Q: What does r²SCAN give for KGeF3 in P2_1/m, no. 11?
A: The calculated widest gap near the Fermi level is 3.943 eV and the calculated gap between filled and empty levels is 3.943 eV.